First-principles data

When missing O atom with N added, near the boundary of amorphous SiO2 on amorphous InGaZnO4 (0.8 Å from interface 1 on the amorphous InGaZnO4 side) is calculated with DFT (r2SCAN) (remark: one site in one model; a lower structure may be missing; the passivant doesn't stay bonded at the defect; includes a wider rearrangement of the stack; an unsure charge correction; its depth differs with its charge; not checked against measurements), the reaction energy of passivation with N2 as the atomic reservoir, E_F at midgap of amorphous InGaZnO4 (negative if exothermic) is 1.09 eV and the defect passivation energy using NH3 precursor, 3/2 H2 released, mid-gap Fermi level of amorphous InGaZnO4 (negative = energy released) is 2.08 eV.